First-principles data

r2SCAN meta-GGA gives hexagonal InRh2La (P6_3/mmc, no. 194) an In 5s electron count per atom (filled states) of 1.2, a centroid of the occupied In 5s PDOS (EF = 0) of -6.02 eV, an In 5p electron count per atom (filled states) of 1.9 and a centroid of the occupied In 5p PDOS (EF = 0) of -2.81 eV. r2SCAN meta-GGA gives hexagonal Sn3AlZr5 (P6_3/mcm, no. 193) an absorption cross section per unit volume of a small sphere in water from 400 to 700 nm of 15 μm²/μm³ and an absorption cross section per unit volume of a small sphere in water from 700 to 1350 nm of 5.4 μm²/μm³. r2SCAN meta-GGA predicts that orthorhombic SnAlV4 (Cmmm, no. 65) has an absorptive part of the interband relative permittivity at 0.5 eV of 11, an absorptive part of the interband relative permittivity at 0.75 eV of 15, an absorptive part of the interband relative permittivity at 1 eV of 17, an absorptive part of the interband relative permittivity at 1.25 eV of 17, an absorptive part of the interband relative permittivity at 1.5 eV of 20 and an absorptive part of the interband relative permittivity at 2 eV of 25. r2SCAN meta-GGA gives monoclinic W2AcYN6 (C2/c, no. 15) an energy offset between the first and second valence bands of 0.22 eV. HSE06 hybrid DFT predicts that monoclinic UK2Se3 (C2/m, no. 12) has a theoretical minimum vertical gap between the valence and conduction bands of 2.18 eV. r2SCAN meta-GGA predicts that rhombohedral ZnPt2PdSc4 (R-3m, no. 166) has a ρλ figure of merit along the worst transport axis of 12.8 ×10⁻¹⁶ Ω m². r2SCAN meta-GGA predicts that monoclinic IrTa2Si2 (C2/m, no. 12) has a ρλ figure of merit along the worst transport axis of 33.2 ×10⁻¹⁶ Ω m². GW (G0W0@r²SCAN) predicts that rhombohedral Al2ScCON (R-3m, no. 166) has a theoretical minimum vertical gap between the valence and conduction bands of 2.61 eV, a quasiparticle renormalization factor Z at the VBM of 0.77 and a quasiparticle renormalization factor Z at the CBM of 0.78. r2SCAN meta-GGA predicts that orthorhombic Ag2CuZr (Pmm2, no. 25) has an E_form of 0.00 eV atom⁻¹. r²SCAN+rVV10 gives the 119Sn Mössbauer spectrum of PdSnS4 (P2/m) a Sn isomer shift relative to CaSnO3 or SnO2 of 1.20 mm/s, a ΔEQ(Sn) of -0.36 mm/s, a Vzz(Sn) of 4.03 ×10²¹ V/m² and a quadrupole asymmetry parameter for tin of 0.63. r²SCAN+rVV10 predicts that tetragonal PaK3S8 (I-42m, no. 121) has a me* (∥ ab) of 14 m₀ and an effective electron mass in the c direction of 10 m₀. r2SCAN meta-GGA predicts that Cu2In2O5 (Pna21) has an elastic tensor component C44 of 54.8 GPa, an elastic tensor component C55 of 77.4 GPa and an elastic tensor component C66 of 32.2 GPa.